At the DFT-PBEsol level, the band of the O-C stretch of CH2 bonded to C and O (mixed with the C-C stretch of CH3 bonded to C; 2 modes per cell) at the reacting site after the step O-H* + Si(OEt)4 → O-Si(OEt)3* + EtOH on amorphous InGaZnO₄ with a surface OH density of 6.9 nm⁻² (1.2 nm² cell) (remark: not checked against measurements; one small patch, and a learned potential made the glass; the product may have lower forms) shows an out-of-plane IR intensity per cell of 53 km/mol.
According to r2SCAN on HSE06 geometries, the B-N pair (B_Al–Nᵢ) in wurtzite aluminum nitride (No. 186) (charge +2, spin 1/2, about Cs symmetry, nucleus: B with 3 N at 1.45 to 1.47 Å, part of the defect, 1.45 Å from the atom with the most spin) has a CQ(¹¹B) of 4.30 MHz and a spin-up minus spin-down electron count in the atom's Voronoi cell of -0.012 electrons.
At the rev-vdW-DF2 level, free-standing 2H-WTe₂ monolayer with an adsorbed F atom (remark: a carrier spreads over the cell; its spin or shape changed in this method; not checked against measurements) shows a formation energy for charge state q = 0, with F₂ gas as the source of -1.43 eV.
According to BEEF-vdW on rev-vdW-DF2 geometries, an ordered monolayer of the phosphonic acid C11H26NO3P (R-PO(OH)2 → RPO3H* + ½ H2, R = 11-aminoundecyl) on Ir(111) (clean surface) (4.49 molecules per nm², 2 per cell) (remark: this kind of calculation missed its lab check; such changes were mostly too negative) has a WF shift vs. uncoated substrate of -2.37 eV.
According to HSE06 + one-dimensional multiphonon theory, Ti on Hf's site next to interstitial N in monoclinic HfO2 (P21/c) (net spin 0 μB at charge +1 and 1 μB at charge 0, in a metastable form at charge 0) (remark: one charge is never the lowest (negative U); other routes probably dominate; such values missed their lab check badly, and real capture can be far faster) has a σn (direct multiphonon, 300 K, q = +1) of 6.8e-18 cm², a σn (direct multiphonon, 150 K, q = +1) of 4.6e-18 cm², a σn (direct multiphonon, 450 K, q = +1) of 1.5e-17 cm², an electron trapping coefficient at 300 K via direct multiphonon emission, trap charge state +1 prior to capture of 6.3e-11 cm³/s and a local Arrhenius activation energy of the electron-capture cross-section σn at about 300 K, trap charge +1 before capture of 0.04 eV.
According to HISS, the V_O + 2H defect close to the a-SiO₂/1L-MoS₂ interface (1.8 Å into the amorphous SiO2 from interface 1) (remark: one site in one model; not checked against measurements) has a passivation energy with atoms taken from or released to H₂ molecules, EF at mid-gap of 1L MoS₂ (negative exothermic) of -1.77 eV.
According to r2SCAN+rVV10, the band of the Si-H stretch of SiH bonded to three Si (one mode per cell) at the reacting site before the step SiH2Cl* → SiH* + HCl(g) (at two bonded surface atoms (Ge-SiH2Cl and Ge-H)) on otherwise hydrogen-terminated Si(110) surface (1.3 nm² cell) (remark: not checked against measurements) has an out-of-plane IR intensity per cell of 10 km/mol.
According to r2SCAN with semicore states, an O atom (bonded to 1 In and 2 Ga at 1.82 to 2.22 Å) in amorphous In-Ga-Zn oxide (In:Ga:Zn = 2:3:1) (defect-free, quenched sample 3) (remark: such values missed their lab check; a learned potential made the glass) has an electric quadrupole coupling constant C_Q of the O-17 nucleus of 5.10 MHz.
According to PBEsol with a finer k-mesh on r2SCAN+rVV10 geometries, a shorted capacitor of polar (Pca21) Hf0.5Zr0.5O2 (001) between Si-ended CoSi2(001) electrodes (8 cation planes thick, ordered alloy, fluorite-type CoSi2 strained to fit the film, abrupt single-domain model, polarization counted from cubic fluorite, with 1 O added for each outermost cation at its top interface, polarized away from the top interface) (remark: not checked against measurements; the electrode is strained by up to 5.1%; includes any change in the interface's reconstruction) has an uncorrected oxygen incorporation energy at the stoichiometric interface with respect to O₂ at 0 K of -4.17 eV per O added.
According to rev-vdW-DF2, the reaction Ti(CH3CH(CH3)O)4* → Ti(CH3CH(CH3)O)3(CH3C(CH3)O)* + H* on Si-terminated C54-TiSi2(111) precovered with 13.2 H per nm² (1.82 nm² cell) (remark: the layer has a lower arrangement that the search missed; the surface itself rearranges; the layer rearranges into a higher form than its reference, and a lower one may exist; the search may have missed a lower arrangement of the layer; may include a further rebuilding of the surface) has a d(C–H) at the transition state for the bond being cleaved of 2.05 Å, an imaginary frequency of the transition state (magnitude, rigid slab) of 286 cm-1, a net adsorbate charge at the transition state from Bader analysis of -1.03 e and a ΔZPE‡ (forward) of -0.24 eV.
According to RPBE//r2SCAN+rVV10, the reaction O-In(acac)2* + H2O → O-In(OH)(acac)* + Hacac (co-reactant's ligand exchange; following O-H* + In(acac)3 → O-In(acac)2* + Hacac; the grafted In is bonded to one O and one OH of the surface) on hydroxylated wurtzite ZnO(0001), with 5.6 bridging OH per nm² (1.08 nm² cell) (remark: not checked against measurements; the polar slab has an unscreened field) has a pre-reaction adsorption energy, negative when bound of -0.48 eV, a reaction energy from separated reactants to separated products of -0.25 eV, an energy of reaction from isolated reactants to isolated products, at the best site identified of -0.23 eV, a reaction energy from separated reactants to adsorbed products, before desorption of 0.12 eV and a desorption energy of the gaseous product of -0.37 eV.
At the rev-vdW-DF2//r2SCAN+rVV10 level, the reaction Ga(CH3)3(g) → Ga(CH3)2* + CH3* (dissociative adsorption) at the two atoms of one dimer (bare As and bare As) on clean InAs(001)-β2(2×4) (the dimer is a top one, 2.96 nm² cell) (remark: r2SCAN+rVV10 missed its lab check on barriers) shows an activation energy from the adsorbed state of 1.18 eV, a transition-state energy relative to the separated reactants of 0.62 eV, a reverse activation barrier Ea(rev) of 1.67 eV and an energetic span of the reaction path (largest rise from any state to a later one) of 1.18 eV.